[hybrid DFT (HSE06)] Mo3Co3Al2 in R32: bulk modulus = 223 GPa
[r²SCAN+SOC] Ti2AgAl3 in Cmmm: heat of formation = -0.4 eV per atom
[B3LYP] InGa4As4Sb in Imm2: computed bandgap = 0.8 eV
[DFT-PBEsol] Ba2OBrI in C2/m (remark: doubtful): harmonic average of the effective mass of holes over crystal directions = 5.804 mₑ
[sX-LDA] In5P4Sb in R3m: computed bandgap = 0.0 eV
[HISS] Sc-Mo-Al compound Sc4MoAl3 in I4/mmm: computed bandgap = 0.0 eV
[DFT (r2SCAN)] Pd-Cu compound Pd2Cu3 in C2/m: electron-phonon resistivity at 300 K = 3 μΩ cm
[PBE0] MgLa2GeO6 in R-3: computed bandgap = 6.9 eV
[HSEsol] titanium indium sulfide Ti2InS in R3m: density of states N(E) averaged over approximately EF ± 0.2 eV = 0.509 states/eV per atom, avg. Fermi velocity vF = 3.744 10⁵ m/s
[vdW-DF3-opt2] InAl2NAs2 in P3m1, -3% biaxial strain in the (0001) plane: strain energy = 20.45 meV per atom, direction-averaged in-plane stress σip (positive for tension) = -5.339 GPa
[mBEEF] barium gold germanide BaAu2Ge2 in I4/mmm: density of states N(E) averaged over approximately EF ± 0.2 eV = 0.363 states/eV per atom
[AM05] BaAlAu2Ga in I-4m2: heat of formation = -0.6 eV per atom
[r²SCAN+D3(BJ)] WReS3Te in P3m1, +2.25% shear strain between [0001] and [1-100]: average nearest-neighbour interatomic distance = 2.451 Å, shortest S–neighbor distance in the first coordination shell = 2.345 Å, longest S–neighbour distance in the first coordination sphere = 2.413 Å
[SevenNet-l3i5 (machine-learned potential)] Ba2HfS2Te2 in I4/mmm: minimum optical phonon frequency ω_min at the Γ point (imaginary modes negative) = 44.33 1/cm
[hybrid DFT (HSE06)] SiC in P-4m2: density of states N(E) averaged over approximately EF ± 0.2 eV = 0.194 states/eV per atom
[hybrid DFT (HSE06)] BaGaH5 in P21 (remark: doubtful: it includes the strain energy of another functional's geometry): heat of formation = -0.3 eV per atom
[LDA (VWN)] calcium zinc germanide CaZnGe in P63/mmc: density of states N(E) averaged over approximately EF ± 0.2 eV = 0.208 states/eV per atom
[PET-OMat-S (machine-learned potential)] Mo-W compound Mo4W5 in P-3m1: V/N = 16 Å^3/atom
[Hartree-Fock] LiAgGa2Te4 in I-4, +3.6% uniaxial strain along [110]: V/N = 34 Å^3/atom
[PET-MAD-S 1.6 (machine-learned potential)] calcium silver germanide CaAg2Ge2 in I4/mmm, -2% uniaxial strain along [110]: strain energy = 1.678 meV per atom, stress along the uniaxial loading direction (positive for tension) = -1.357 GPa
[DFT-PBEsol] Mn-Co compound Mn3Co in Pm-3m (remark: doubtful): minimum optical phonon frequency ω_min at the Γ point (imaginary modes negative) = 135.6 1/cm
[PET-OMAD-S (machine-learned potential)] K2Li2TeSe in Pmc21: heat of formation = -1.1 eV per atom
[hybrid DFT (HSE06)] zinc aluminum silicide ZnAl4Si in I41/amd (remark: doubtful: it includes the strain energy of another functional's geometry): heat of formation = 0.1 eV per atom
[hybrid DFT (HSE06)] Mg3ZnSe2Te2 in R3m: minimum optical phonon frequency ω_min at the Γ point (imaginary modes negative) = 35.35 1/cm